K<sub>2</sub>Hg<sub>3</sub>Cd<sub>3</sub>Po<sub>4</sub>Te<sub>3</sub> [P3] | r²SCAN with spin-orbit coupling | energy gap at the r²SCAN level with spin–orbit interaction: 0.00 eV
BaHfSe<sub>3</sub> (barium hafnium selenide) [P6<sub>3</sub>/mmc] | r²SCAN with spin-orbit coupling | energy gap at the r²SCAN level with spin–orbit interaction: 0.00 eV
HfSe5 [Cmcm] | r²SCAN with spin-orbit coupling | energy gap at the r²SCAN level with spin–orbit interaction: 0.12 eV